HSE06 predicts that ordered HgS0.4Se0.4Te0.2 (space group C2/m) has a computed band-gap energy of 0.00 eV.
HSE06 gives LaTa2Sn2 intermetallic (space group I4/mmm) a computed band-gap energy of 0.00 eV.
HISS predicts that the cadmium chromium fluoride CdCrF6 (space group R-3) has a computed band-gap energy of 4.62 eV.
rSCAN predicts that Mg2In2S3Te2 (space group P-3m1) has a computed band-gap energy of 1.57 eV.
HSE06 gives the cobalt platinum nickel silicide CoPtNi2Si5 (space group Imm2) a computed band-gap energy of 0.00 eV.
HSE06+D3(BJ) gives C4H5BrN2O (space group P-1) a computed band-gap energy of 5.12 eV.
HSE06 gives the lead copper zinc phosphide Pb3Cu2Zn2P4 (space group P-3m1) a computed band-gap energy of 0.00 eV.
HSE12 gives the lithium nickel bromide Li2NiBr5 (space group Cm) (-1.6% (010) biaxial strain) a computed band-gap energy of 1.10 eV.
PBEsol+DMFT gives the hafnium tantalum vanadium carbide Hf2TaV3C4 (space group P-3m1) (with the lattice vectors of Ti2TaV3C4) a computed band-gap energy of 0.00 eV.
HSE06 predicts that 2H-molybdenum(IV) sulfide (under 2 GPa pressure) has a computed band-gap energy of 1.34 eV.
LDA predicts that TiMnCo6 intermetallic (space group P4/mmm) (+1.5% (001) biaxial strain) has a computed band-gap energy of 0.00 eV.
r²SCAN gives ordered HfPtZn0.75Cd0.25 (space group P-1) (+2.4% (010) biaxial strain, out-of-plane dimension fixed) a computed band-gap energy of 0.00 eV.